{"compound": "MnCl2 (manganese(II) chloride)", "space_group": "C2/m", "system": "Se incorporated on the Cl sublattice, 1-in-24 replacement", "method": "r2SCAN+rVV10", "theoretical largest Eg near the Fermi energy [eV]": 1.967, "theoretical E_LUMO − E_HOMO [eV]": 0.180}
{"compound": "Mg2H2O3", "space_group": "P-3m1", "method": "PBE0@PBE", "theoretical electronic band gap [eV]": 6.59}
{"compound": "IrNiGe2 (100) surface", "space_group": "Pmn21", "system": "thickness t = 5.4 Å", "method": "MACE-MPA-0 (machine-learned potential)", "γ_surf [J m⁻²]": 1.42}
{"compound": "NiSeS", "space_group": "P21/c", "system": "(001) surface, 11.4 Å film", "method": "DFT (PBEsol)", "DOS within ~0.2 eV of EF [states/eV per atom]": 0.694}
{"compound": "ordered W0.5Mo0.5Se2", "space_group": "C2/m", "system": "freestanding sheet, 2 monolayers", "method": "DFT-LDA", "electron affinity χ [eV]": 4.14}
{"compound": "SrCuZnGe2", "space_group": "I-4m2", "method": "PET-OMat-S (machine-learned potential)", "C44 [GPa]": 33.61}
{"compound": "4H-gold (0001) surface", "space_group": "P63/mmc", "system": "thickness t = 7.2 Å", "method": "DFT (PBEsol)", "DOS within ~0.2 eV of EF [states/eV per atom]": 0.322}
{"compound": "Bi5SbTe9", "system": "freestanding sheet", "method": "r2SCAN+D4", "ionization energy [eV]": 5.43}
{"compound": "2H-tungsten ditelluride", "system": "freestanding sheet, 4 monolayers", "method": "rev-vdW-DF2", "electron effective mass m* [mₑ]": 0.44}
{"compound": "PdNiGeSi (100) surface", "space_group": "Pmn21", "system": "thickness t = 5.2 Å", "method": "PW91", "DOS within ~0.2 eV of EF [states/eV per atom]": 0.422}
{"compound": "InGa2AlO6", "space_group": "R3", "system": "neutral In vacancy, 40-atom cell, from the pure elements", "method": "MACE-MPA-0 (machine-learned potential)", "E_f [eV]": 7.29}
{"compound": "ordered Ge0.7Si0.3", "space_group": "Cm", "system": "neutral Li interstitial defect, supercell of 30 atoms, under germanium-rich conditions", "method": "r2SCAN meta-GGA", "remark": "doubtful: it includes the strain energy of another functional's geometry", "E_f [eV]": 0.50}